Computed values

Crystal; Space group; System; Functional; Remark; Diffusion barrier along [001] without ZPE correction [eV]; Migration energy Em along [001] including r2SCAN ZPE [eV]
pentatitanium trisilicide; P63/mcm; C_i diffusion; r2SCAN+rVV10 on rescaled r2SCAN geometries; "not checked against measurements; a lower path may have been missed"; 3.57; 3.54